antifluorite Li2Se, uniaxial [001] strain of +1.6% / GGA-PBEsol / computed smallest direct gap 3.293 eV